- Ni4IrSc5(110) slab (P4/mmm), 4.4 Å film: vdW-DF2 (remark: doubtful: it includes the strain energy of another functional's geometry) surface energy γ 1.12 J m⁻²
- ScHf2Si2 (P4/mbm), (100) surface, 3.5 Å film: HSE03+SOC (remark: doubtful: it includes the strain energy of another functional's geometry) surface energy γ 2.25 J m⁻²
- Al2In3NP4(010) slab (Cm), 3.9 Å film: DFT-HSE06 surface energy γ 0.60 J m⁻²
- Sc3P2 (Pnma), (010) surface, 7.5 Å film: DFT-HSE06 (remark: doubtful: it includes the strain energy of another functional's geometry) surface energy γ 1.67 J m⁻²
- FeCo4Pt5 (Pmmm), (110) surface, 4.3 Å film: DFT-r2SCAN surface energy γ 1.81 J m⁻²
- Ni3RhSi2(010) slab (Pmc2_1), 6.9 Å film: HISS (remark: doubtful: it includes the strain energy of another functional's geometry) surface energy γ 2.41 J m⁻²
- L21 AlPd2Ti(110) slab, 6.6 Å film: DFT-r2SCAN surface energy γ 1.56 J m⁻²
- Ni2CoTa(100) slab (I-4m2), 5.4 Å film: MS-PBEl (remark: doubtful: it includes the strain energy of another functional's geometry) surface energy γ 3.04 J m⁻²
- CrCo3 (Pm-3m), (111) surface, 6.0 Å film: MEAM (force field) surface energy γ 1.84 J m⁻²
- Sn3InLa3(100) slab (C2/m), 11.4 Å film: DFT-HSE06 (remark: doubtful: it includes the strain energy of another functional's geometry) surface energy γ 0.72 J m⁻²
- Ni2NbSi2(100) slab (I4/mmm), 7.2 Å film: rMS-RPBEl (remark: doubtful: it includes the strain energy of another functional's geometry) surface energy γ 2.43 J m⁻²
- Ag2GeS2Se(100) slab (Cmc2_1), 17.7 Å film: DFT-PBEsol surface energy γ 0.19 J m⁻²
- Al6MnSi2(10-10) slab (P-62m), 17.7 Å film: optB86b-vdW (remark: doubtful: it includes the strain energy of another functional's geometry) surface energy γ 1.15 J m⁻²
- Zn2Ca3Si4(010) slab (C2/m), 8.2 Å film: DFT-r2SCAN surface energy γ 1.10 J m⁻²
- PtNa2Se2(100) slab (Cmc2_1), 5.6 Å film: DFT-r2SCAN surface energy γ 1.03 J m⁻²
- ZrCaP(100) slab (P4/nmm), 14.4 Å film: PET-OMAD-S (machine-learned potential) surface energy γ 1.15 J m⁻²
- SnHfSr2O6(100) slab (I4/m), 8.5 Å film: DFT (LDA) (remark: doubtful: it includes the strain energy of another functional's geometry) surface energy γ 1.54 J m⁻²
- AuHf4GeN2(11-20) slab (P-6m2), 8.0 Å film: DFT-r2SCAN surface energy γ 1.86 J m⁻²
- LaCO(010) slab (C2/m), 4.0 Å film: DFT-r2SCAN surface energy γ 0.82 J m⁻²
- RhKRb2Cl6(10-10) slab (P-3m1), 12.1 Å film: rev-vdW-DF2 surface energy γ 0.17 J m⁻²
- Ga2STe2(100) slab (Imm2), 10.3 Å film: HSEsol+SOC (remark: doubtful: it includes the strain energy of another functional's geometry) surface energy γ 0.37 J m⁻²
- Ni2ZrSc(110) slab (Fm-3m), 8.9 Å film: GAM surface energy γ 1.67 J m⁻²
- Ti2ZrGeO8(010) slab (Cmm2), 9.9 Å film: HISS (remark: doubtful: it includes the strain energy of another functional's geometry) surface energy γ 1.08 J m⁻²
- CdHgS2 (Pna21), (100) surface, 3.6 Å film: DFT-HSE06 surface energy γ 0.20 J m⁻²